Simulation summary

## TbZn(111) (Pm3̄m)/tin disulfide (0001) (P3̄m1) interface
r2SCAN+rVV10 results
remark: this method failed a lab check: work of separation
work of separation: 4.32 J/m2

## CdGaON (Pca21)
r2SCAN+rVV10 results
compression modulus: 152 GPa

## Lu₂WO₆(001) (P2/c)/magnesium titanate (101̄4) (R3̄) interface
r2SCAN+rVV10 results
work of separation: 2.16 J/m2
shortest interatomic distance across the interface: 1.89 Å
interface dipole (ID): -0.350 eV

## scandium monosulfide (100) (Fm3̄m)/copper(100) (Fm3̄m) interface, lattice match 3
r2SCAN+rVV10 results
work of separation: 1.65 J/m2
shortest interatomic distance across the interface: 2.44 Å
contact potential Vc: -1.83 eV

## PtGa₂ contact on indium phosphide (110)
DFT-r2SCAN results
specific interfacial energy: 0.733 J/m2

## Fm-3m YH2(111) on R-3 La4Ti3O12(0001)
r2SCAN+rVV10 results
shortest interatomic distance across the interface: 2.28 Å
interface dipole (ID): 0.953 eV

## lanthanum gallate (110) (Pnma)/lead(II) oxide (100) (Pbcm) junction
r2SCAN+rVV10 with HSE06 band edges results
valence band step from PbO to LaGaO₃: -1.45 eV
conduction band step from PbO to LaGaO₃: 1.15 eV

## scandium(101̄0)/monolayer WSi₂N₄
r2SCAN+rVV10 with HSE06 band edges results
remark: this method failed a lab check: a barrier's change between two contacts, against spectra
electron injection barrier: 0.0587 eV
hole injection barrier: 2.64 eV

## 1L-cadmium iodide/1L-germanium selenide
r2SCAN+rVV10 with HSE06 band edges results
conduction band step from GeSe to CdI₂: -0.392 eV

## barium germanate (001) (P2₁2₁2₁)/bismuth oxytelluride (112) (I4/mmm) junction
r2SCAN+rVV10 with HSE06 band edges results
valence band step from Bi₂O₂Te to BaGeO₃: -3.46 eV
conduction band step from Bi₂O₂Te to BaGeO₃: 1.84 eV

## Fm-3m Pt(111) on Fm-3m YN(100)
r2SCAN+rVV10 with HSE06 band edges results
remark: this method failed a lab check: a barrier's change between two metals on one substrate
electron injection barrier: 0.160 eV
hole injection barrier: 0.905 eV

## Ir(111) on AlF3(01−12) (rhombohedral trifluoride structure)
r2SCAN+rVV10 results
remark: this method failed a lab check: a work of adhesion's change between two substrates
work of separation: 0.420 J/m2
interfacial work of adhesion (bounded above by 2γ of the metal): 0.417 J/m2
Young's contact angle: 149 deg